First-principles data

- gaseous Pt(OH)(hfac), name: (hexafluoroacetylacetonato)(hydroxo)platinum: r²SCAN-D4//ωB97X-D3(BJ) (remark: not checked against measurements) vertical ionization energy 8.84 eV, adiabatic ionization energy 8.47 eV, vertical electron affinity 2.08 eV, adiabatic electron affinity 2.53 eV, anion vertical detachment energy 3.14 eV
- gaseous SnMe2(iPr), name: isopropyldimethyltin: CCSD(T)//ωB97X-D3(BJ) (remark: not checked against measurements) vertical ionization energy 7.05 eV, adiabatic ionization energy 6.26 eV, vertical electron affinity 1.04 eV, adiabatic electron affinity 1.71 eV, anion vertical detachment energy 2.09 eV
- gaseous InCl(NEt2), name: chloro(diethylamido)indium: CCSD(T)//ωB97X-D3(BJ) (remark: not checked against measurements) vertical ionization energy 8.43 eV, vertical electron affinity 1.54 eV, adiabatic electron affinity 2.59 eV
- gaseous RuH(iPr-amd)(CO)2, name: dicarbonyl(N,N'-diisopropylacetamidinato)hydridoruthenium: ωB97M-V//ωB97X-D3(BJ) (remark: not checked against measurements) vertical ionization energy 7.28 eV, adiabatic ionization energy 7.02 eV, vertical electron affinity 0.48 eV, adiabatic electron affinity 0.78 eV, anion vertical detachment energy 1.53 eV